Computed values

rhombohedral palladium aluminum silicide (PdAl₄Si) (space group R-3m), point defect Ge_Al (4-fold site), 1 in every 16 substituted by DFT-PBEsol => density of states within about 0.4 eV of the Fermi energy 0.323 states/eV per atom
trigonal Hf₃C₂N (space group P-3m1), point defect V_N (q = 0), 54 atoms per supercell by DFT-PBEsol => density of states within about 0.4 eV of the Fermi energy 0.166 states/eV per atom